Calculated properties

Ag₂FO (#51) by r²SCAN -> D_calc 7.08 g/cc, decomposition energy ΔE_d (compound minus competing phases) 44 meV atom⁻¹, cohesive energy of the solid 2.98 eV atom⁻¹, density of states at the Fermi level 0.27 per eV per atom
GaNi₂Ta₃ (#10) by r²SCAN -> D_calc 13.88 g/cc, decomposition energy ΔE_d (compound minus competing phases) 2 meV atom⁻¹, cohesive energy of the solid 6.33 eV atom⁻¹, density of states at the Fermi level 0.74 per eV per atom
Al₅Fe₂Rh₃ (#123) by r²SCAN -> D_calc 7.16 g/cc, decomposition energy ΔE_d (compound minus competing phases) 28 meV atom⁻¹, cohesive energy of the solid 5.13 eV atom⁻¹, density of states at the Fermi level 0.43 per eV per atom
Ag₂F₆Li (#7) by r²SCAN -> D_calc 4.80 g/cc, decomposition energy ΔE_d (compound minus competing phases) 52 meV atom⁻¹, cohesive energy of the solid 3.05 eV atom⁻¹